(001) orthorhombic BaZnSe₂ surface in Pnma, 15.2 Å thick layer by hybrid DFT (HSE06) → γ_surf 0.5 J m⁻²
monoclinic HNiOCl in Cm, Sb replacing Ni (Sb_Ni), on 1 of 9 sublattice sites by hybrid DFT (HSE06) (remark: doubtful: it includes the strain energy of another functional's geometry) → substitutional energy 3.6 eV
CsCl-type NiMn by DFT-PBEsol → average DOS within approximately ±0.4 eV of the Fermi level 0.803 states/eV per atom, spin polarization near the Fermi level -40.88 %, maximum local spin moment 3.425 Bohr magnetons
monoclinic AgGaTe₂ (silver gallium ditelluride) in P2₁/c by DFT-PBEsol → calculated direct band gap 0.422 eV [experiment: AgGaTe2 (chalcopyrite, I-42d): band gap 1.35 eV]
Hg2ZnSe3 in P3m1, Cl substituting for Se (next to 4 Hg), 1 in 12 by hybrid DFT (HSE06) → calculated widest gap in the density of states around EF 0.317 eV, calculated HOMO-LUMO gap 0.000 eV
(100) orthorhombic Sc₂InN₃ surface in Pmmn, 9.6 Å thick layer by DFT (LDA) → calculated band gap 0.3 eV
trigonal RbCrSe₂ in P3̄m1 by SevenNet-0 (machine-learned potential) → enthalpy of formation -0.8 eV/atom
L12 Ni₃Ge, Si replacing Ge (Si_Ge), on 1 of 8 sublattice sites by DFT-PBEsol → average DOS within approximately ±0.4 eV of the Fermi level 0.676 states/eV per atom
(010) orthorhombic BaHOBr surface in Pnma, 10.8 Å thick layer by HSEsol+SOC → electron affinity χ 1.2 eV
(100) orthorhombic InAlAsSb surface in Pmn2₁, 19.5 Å thick layer by DFT-PBEsol → ionization energy 4.9 eV
(110) cubic CaAuBi surface, 14.5 Å thick layer by DFT-PBEsol → γ_surf 0.7 J m⁻²
monoclinic K₂H₆CoP₂O₈ in C2/m, neutral H monovacancy (V_H) (next to 1 O), 38-site supercell by DFT-PBEsol → calculated HOMO-LUMO gap 0.000 eV
(100) tetragonal Ta₄Nb₄Mo surface in I4/mmm, 9.8 Å thick layer by DFT (r2SCAN) → work function 3.7 eV
RuNiAl12 in Amm2, neutral Al vacancy (next to 10 Al and 1 Ni), 42-atom cell by DFT (LDA) → average DOS within approximately ±0.4 eV of the Fermi level 0.378 states/eV per atom
PuSF in P4/nmm by DFT-PBEsol → elastic stiffness c11 67.85 GPa, elastic stiffness c12 121.1 GPa, elastic stiffness c13 44.40 GPa, elastic stiffness c33 129.3 GPa, elastic stiffness c44 11.25 GPa
Zr2AgAl in I4/mmm, (100) surface, 6.4 Å film by DFT-PBEsol → γ_surf 1.7 J m⁻²
(112̄0) trigonal LuCuZnAs₂ surface in P3m1, 8.1 Å thick layer by DFT (r2SCAN) → ionization energy 4.2 eV
tetragonal MgHf₄Zr₅ in P4/mmm by hybrid DFT (HSE06) → calculated band gap 0.0 eV
monoclinic Ca₂PdPtIn in C2 by BEEF-vdW → average DOS within approximately ±0.4 eV of the Fermi level 0.423 states/eV per atom, Ca₂Pt₂In–Ca₂Pd₂In mixing energy (C2/c endmembers as reference) -1.825 meV atom⁻¹
rhombohedral Mg₄Pt₂PdAg in R3̄m, neutral Pd monovacancy (V_Pd), 32-site supercell by DFT (r2SCAN) → mean outward displacement of first-shell atoms from the defect site -0.056 Å, max. displacement of host atoms 0.084 Å
monoclinic Ir₃Al₄ in C2/m by PET-MAD-S 1.6 (machine-learned potential) → V/N 15 Å³/atom
Cd2Hg3S3Se2 in Imm2, Sb substituting for Se (site 2 of 2), 1 in 6 by HISS → calculated widest gap in the density of states around EF 0.262 eV, calculated HOMO-LUMO gap 0.000 eV, cell spin magnetic moment 1 Bohr magnetons, maximum local spin moment 0.278 Bohr magnetons
tetragonal Mg₆InAl in P4/mmm by DFT (r2SCAN) → lattice parameter along the a axis 4.435 Å, c lattice constant 8.729 Å
NbPt₄Pd₂, slab cut parallel to the (110) plane, thickness ≈ 11 Å, indices referred to the ordered cell, Au substituted for the outermost Pd by rVV10 → average DOS within approximately ±0.2 eV of the Fermi level 0.688 states/eV per atom